First-principles data

r²SCAN gives K8OsTa7O23N (space group P4mm, No. 99) a D_calc of 7.03 g/cm³, an energy above the convex hull of competing phases of 40 meV/atom and an E_coh of 6.18 eV/atom.
r²SCAN predicts that Ba2PbHfO6 (space group Fm-3m, No. 225) has a D_calc of 8.31 g/cm³, an energy above the convex hull of competing phases of 0 meV/atom and an E_coh of 5.82 eV/atom.